{"formula": "an O vacancy with added F near the interface of amorphous SiO2 on amorphous InGaZnO4", "case": "6.4 Å into the amorphous InGaZnO4 from interface 1", "xc": "HISS", "remark": "one site in one model; a nearby site is lower; a lower state of another sort isn't counted; a lower structure may be missing; not checked against measurements", "binding energy Eb referenced to an isolated F atom, positive for a bound state, for the Fermi level at the valence band maximum of amorphous InGaZnO4 [eV]": 2.44, "F binding energy with EF at midgap of a-InGaZnO4 (free-atom reference, positive = bound) [eV]": 4.22}